PET-MAD, harmonic, on a structure that the potential relaxed and DFT didn't gives GeP2Sr5 [No. 15] a lowest optical phonon at Γ (negative if imaginary) by a learned potential of -21 cm⁻¹, a highest phonon at Γ without the LO shift by a learned potential of 241 cm⁻¹, a lowest phonon among the waves that double the cell (negative if imaginary) by a learned potential of -21 cm⁻¹, a most imaginary phonon (negative, or 0 if there is none) by a learned potential of -21 cm⁻¹ and a top of the phonon spectrum by a learned potential of 251 cm⁻¹.
r²SCAN predicts that Mo2N3Y [No. 71] has a net moment of 0.00 μB/atom.
r²SCAN gives GeH11N30ReSi17 [No. 1] a net moment of 0.00 μB/atom.
r²SCAN predicts that a (001)-oriented Fe3Rh4 surface [No. 12] has a work function of 4.24 eV.
r²SCAN+rVV10 gives BaIrO8P2 [No. 12] an energy of formation of -2.29 eV/atom.
r²SCAN gives AlBiTa6 [No. 210] an energy of formation of -0.02 eV/atom.
r²SCAN gives MnN2W [No. 194] a volume of 10.1 Å³/atom.
r²SCAN+rVV10 predicts that HgO3Zn2 [No. 15] has a volume of 13.7 Å³/atom.
HSEsol predicts that Ge2O6SrV [No. 15] has a calculated band gap of 1.59 eV.
r²SCAN+U gives Cu2O4Th [No. 88] a density of 8.42 g/cm³ and an energy above competing phases of 71 meV/atom.
r²SCAN gives BHf2 [No. 164] a net moment of 0.00 μB/atom.
r²SCAN+U+rVV10 predicts that F7LiOV2 [No. 12] has a largest atomic moment of 0.72 μB, a magnetisation of 0.00 T and a lead of parallel spins over the best other order of -63 meV per magnetic atom.